compound, space group, system, method, remark, result
GeMn2Rh3, P-3m1, -, mBEEF, -, density of electronic states g(E) within roughly 0.4 eV on either side of the Fermi level 0.342 states/eV per atom; DOS spin polarization near E_F 62.00 %; largest single-site spin moment (m_max) 3.909 Bohr magnetons
BaRh2F12, P-1, "neutral Rh vacancy, 30-atom cell, from the pure elements", HSE06+D3(BJ), doubtful: it includes the strain energy of another functional's geometry, ΔE_f 11.34 eV
Ta10Ge7, P-31m, "(11-20) surface, 7.7 Å film", PET-MAD-S 1.6 (machine-learned potential), -, specific surface energy 2.14 J m⁻²
HfPdZn4, P4/mmm, -, LDA, doubtful: it includes the strain energy of another functional's geometry, E_form -0.27 eV/atom